Relaxed structures from a DFT study of the gas-phase ligand exchange Ti(CH3)Cl3 + AlCl3 → TiCl4 + Al(CH3)Cl2

They can include metastable forms and fragments. Learned potentials proposed many of the starting structures.

The reactants' complex (1 Al, 1 C, 6 Cl, 3 H and 1 Ti atoms, singlet), relaxed in ωB97X-D3(BJ):
12
pbc="F F F"
Ti 0.325 -0.652 1.03
C -0.791 -1.557 -0.371
H -1.833 -1.217 -0.291
H -0.71 -2.648 -0.285
H -0.34 -1.202 -1.316
Cl -1.056 1.434 0.738
Cl -0.699 -0.985 2.914
Cl 1.912 -2.145 1.135
Al 0.41 2.242 -0.69
Cl 0.895 4.225 -0.298
Cl 1.987 0.864 0.059
Cl -0.1 1.642 -2.626
